Formula	Space group	System	Theory	Substitution energy [eV]
Hg₄ZnSeTe₄	#82	gallium-for-mercury substitution, 1 in 12	r2SCAN	0.12